Simulation summary

Task: estimate the r2SCAN meta-GGA result for Zr3IrN in Cmcm.
Answer: 4d-projected local density of states at the Fermi level per eV per zirconium atom 0.52, 5d-projected local density of states at the Fermi level per eV per iridium atom 0.55 and 2p-projected local density of states at the Fermi level per eV per nitrogen atom 0.053

Q: What does r2SCAN meta-GGA give for La3MgZn8 in R3m?
A: The 5d-projected local density of states at the Fermi level per eV per lanthanum atom is 0.86, the 4f-projected local density of states at the Fermi level per eV per lanthanum atom is 0.11 and the 3d-projected local density of states at the Fermi level per eV per zinc atom is 0.009.

Task: estimate the r2SCAN meta-GGA result for TaMo3 in P4/nmm.
Answer: 5d-projected local density of states at the Fermi level per eV per tantalum atom 0.28 and 4d-projected local density of states at the Fermi level per eV per molybdenum atom 0.29

Q: What does r2SCAN meta-GGA give for Mg2Pd3Au4 in C2/m?
A: The 4d-projected local density of states at the Fermi level per eV per palladium atom is 0.26 and the 5d-projected local density of states at the Fermi level per eV per gold atom is 0.082.

Task: estimate the r2SCAN meta-GGA result for Au5Sn in P-1.
Answer: 5d-projected local density of states at the Fermi level per eV per gold atom 0.094, 5s-projected local density of states at the Fermi level per eV per tin atom 0.14 and 5p-projected local density of states at the Fermi level per eV per tin atom 0.47

Q: What does r2SCAN meta-GGA give for Fe2Pd3Cu3 in Immm?
A: The 3d-projected local density of states at the Fermi level per eV per iron atom is 0.78, the 4d-projected local density of states at the Fermi level per eV per palladium atom is 0.30 and the 3d-projected local density of states at the Fermi level per eV per copper atom is 0.16.

Q: What does r2SCAN meta-GGA give for LaRhIn5 in P4/mmm?
A: The 5d-projected local density of states at the Fermi level per eV per lanthanum atom is 0.39, the 4f-projected local density of states at the Fermi level per eV per lanthanum atom is 0.12, the 4d-projected local density of states at the Fermi level per eV per rhodium atom is 0.35, the 5s-projected local density of states at the Fermi level per eV per indium atom is 0.054 and the 5p-projected local density of states at the Fermi level per eV per indium atom is 0.22.

Q: What does r2SCAN+rVV10 give for TiVSe4 in C2/m?
A: The 3d-projected local density of states at the Fermi level per eV per titanium atom is 0.20, the 3d-projected local density of states at the Fermi level per eV per vanadium atom is 0.61 and the 4p-projected local density of states at the Fermi level per eV per selenium atom is 0.19.

Task: estimate the r2SCAN meta-GGA result for Na6PtGe2 in R-3m.
Answer: 5d-projected local density of states at the Fermi level per eV per platinum atom 0.33, 4s-projected local density of states at the Fermi level per eV per germanium atom 0.016 and 4p-projected local density of states at the Fermi level per eV per germanium atom 0.52

Q: What does r2SCAN meta-GGA give for BaSrAg5Al5 in Amm2?
A: The 5d-projected local density of states at the Fermi level per eV per barium atom is 0.62, the 4d-projected local density of states at the Fermi level per eV per strontium atom is 0.57, the 4d-projected local density of states at the Fermi level per eV per silver atom is 0.046 and the 3p-projected local density of states at the Fermi level per eV per aluminum atom is 0.36.

Q: What does r2SCAN meta-GGA give for Fe2Pd8Pt in Immm?
A: The 3d-projected local density of states at the Fermi level per eV per iron atom is 0.47, the 4d-projected local density of states at the Fermi level per eV per palladium atom is 0.38 and the 5d-projected local density of states at the Fermi level per eV per platinum atom is 0.82.

Q: What does r2SCAN meta-GGA give for Nb2CoZn3 in P6_3/mmc?
A: The 4d-projected local density of states at the Fermi level per eV per niobium atom is 1.22, the 3d-projected local density of states at the Fermi level per eV per cobalt atom is 0.59 and the 3d-projected local density of states at the Fermi level per eV per zinc atom is 0.020.

Task: estimate the r2SCAN meta-GGA result for Na2PdPb in C2/m.
Answer: 4d-projected local density of states at the Fermi level per eV per palladium atom 0.33, 6s-projected local density of states at the Fermi level per eV per lead atom 0.039 and 6p-projected local density of states at the Fermi level per eV per lead atom 1.07

Task: estimate the r2SCAN meta-GGA result for RuRh6Pt in P4/mmm.
Answer: 4d-projected local density of states at the Fermi level per eV per ruthenium atom 1.17, 4d-projected local density of states at the Fermi level per eV per rhodium atom 1.11 and 5d-projected local density of states at the Fermi level per eV per platinum atom 0.90

Task: estimate the r2SCAN+rVV10 result for Sr3Pd2Bi4 in C2/m.
Answer: 4d-projected local density of states at the Fermi level per eV per strontium atom 0.12, 4d-projected local density of states at the Fermi level per eV per palladium atom 0.13, 6s-projected local density of states at the Fermi level per eV per bismuth atom 0.013 and 6p-projected local density of states at the Fermi level per eV per bismuth atom 0.27

Q: What does r2SCAN meta-GGA give for ZnInGaSn in F-43m?
A: The 3d-projected local density of states at the Fermi level per eV per zinc atom is 0.008, the 5s-projected local density of states at the Fermi level per eV per indium atom is 0.13, the 5p-projected local density of states at the Fermi level per eV per indium atom is 0.36, the 4s-projected local density of states at the Fermi level per eV per gallium atom is 0.11, the 4p-projected local density of states at the Fermi level per eV per gallium atom is 0.30 and the 5s-projected local density of states at the Fermi level per eV per tin atom is 0.090.

Task: estimate the r2SCAN meta-GGA result for V5W2Mo4 in C2/m.
Answer: 3d-projected local density of states at the Fermi level per eV per vanadium atom 0.86, 5d-projected local density of states at the Fermi level per eV per tungsten atom 0.35 and 4d-projected local density of states at the Fermi level per eV per molybdenum atom 0.36

Task: estimate the r2SCAN meta-GGA result for half-Heusler MnPdSb in F-43m.
Answer: 3d-projected local density of states at the Fermi level per eV per manganese atom 0.19, 4d-projected local density of states at the Fermi level per eV per palladium atom 0.15, 5s-projected local density of states at the Fermi level per eV per antimony atom 0.036 and 5p-projected local density of states at the Fermi level per eV per antimony atom 0.39

Task: estimate the r2SCAN meta-GGA result for ScMg2Ir2 in Cmmm.
Answer: 3d-projected local density of states at the Fermi level per eV per scandium atom 0.27 and 5d-projected local density of states at the Fermi level per eV per iridium atom 0.17

Task: estimate the r2SCAN meta-GGA result for Zr10Ir3Pt3 in P-62m.
Answer: 4d-projected local density of states at the Fermi level per eV per zirconium atom 1.02, 5d-projected local density of states at the Fermi level per eV per iridium atom 0.29 and 5d-projected local density of states at the Fermi level per eV per platinum atom 0.20

Task: estimate the r2SCAN meta-GGA result for Sc2HfRh3 in Cmmm.
Answer: 3d-projected local density of states at the Fermi level per eV per scandium atom 0.51, 5d-projected local density of states at the Fermi level per eV per hafnium atom 0.61 and 4d-projected local density of states at the Fermi level per eV per rhodium atom 0.61

Task: estimate the r2SCAN meta-GGA result for Co12P7 in P-6.
Answer: 3d-projected local density of states at the Fermi level per eV per cobalt atom 0.54 and 3p-projected local density of states at the Fermi level per eV per phosphorus atom 0.12

Q: What does r2SCAN meta-GGA give for La5In3 in I4/mcm?
A: The 5d-projected local density of states at the Fermi level per eV per lanthanum atom is 0.79, the 4f-projected local density of states at the Fermi level per eV per lanthanum atom is 0.080, the 5s-projected local density of states at the Fermi level per eV per indium atom is 0.022 and the 5p-projected local density of states at the Fermi level per eV per indium atom is 0.53.

Q: What does r2SCAN meta-GGA give for YPtCuAl2 in I4mm?
A: The 4d-projected local density of states at the Fermi level per eV per yttrium atom is 0.82, the 5d-projected local density of states at the Fermi level per eV per platinum atom is 0.31, the 3d-projected local density of states at the Fermi level per eV per copper atom is 0.13 and the 3p-projected local density of states at the Fermi level per eV per aluminum atom is 0.49.